cubic Al₆Ca₄O₁₂Se in I4̄3m, cubic | r2SCAN | shear modulus: 31 GPa | Young's modulus: 84 GPa
monoclinic BiPbTl₃ in C2/m, monoclinic | r2SCAN+rVV10 | shear modulus: 8 GPa | Young's modulus: 22 GPa
rhombohedral La₂SnTe in R3̄m, rhombohedral | r2SCAN+rVV10 | shear modulus: 28 GPa | Young's modulus: 71 GPa
stannite BeCu₂Se₄Sn in I4̄2m, tetragonal | r2SCAN+rVV10 | shear modulus: 31 GPa | Young's modulus: 80 GPa
BaMg2Ag9 in I41/amd | r2SCAN | shear modulus: 21 GPa | Young's modulus: 57 GPa
orthorhombic Ba₂La₂Se₅ in Cmcm, orthorhombic | r2SCAN | shear modulus: 18 GPa | Young's modulus: 48 GPa
Ba2ZnSb2 in Ibam | r2SCAN+rVV10 | shear modulus: 20 GPa | Young's modulus: 50 GPa
monoclinic AsAuF₆O₂S in P2₁/c, monoclinic | r2SCAN | shear modulus: 4 GPa | Young's modulus: 9 GPa